Calculated properties

According to mBEEF, CsNa2H3 (Immm) has a directional harmonic mean hole mass ⟨1/mh*⟩⁻¹ of 1.215 mₑ. According to r2SCAN+SOC, W-site Mo (Mo_{W}) in WCo2Al (P4/mmm) (1 in 8) has a N(E) within ~0.4 eV of EF of 0.486 states/eV per atom. According to rVV10, a nanosheet of ZrS2 (R-3m) (2 layers) has an E_vac − E_CBM of 5.51 eV. At the r²SCAN level, a (100)-oriented Rh2O3(II)-type Ga2O3 surface (7.4 Å film) shows a γ_surf of 1.31 J/m2. According to HSE06, the (110) facet of stishovite (SiO2) (P4_2/mnm) (8.9 Å film) has an average distance from each atom to its closest neighbor of 1.725 Å, a slab thickness between the outermost nuclei of 8.214 Å and a closest atom–atom distance of 1.663 Å. At the r²SCAN level, Cu-site Zn (Zn_{Cu}) in V3Cu2 (I4/mmm) (1 in 10) shows a lattice parameter along the a axis of 3.015 Å, a c of 13.89 Å, an average nearest-neighbor distance at the 14-coordinate dopant site of 2.719 Å and a relative variation of the volume per atom of 0.649 %. According to GGA-PBEsol, RbTlIn2Cl4 (P2/m) has a volume per atom of 32.1 Å^3/atom. At the r²SCAN level, Cd-site Ga (Ga_{Cd}) in AgCdAlTe3 (Cm) (1 in 6) shows a substitutional energy of 1.22 eV.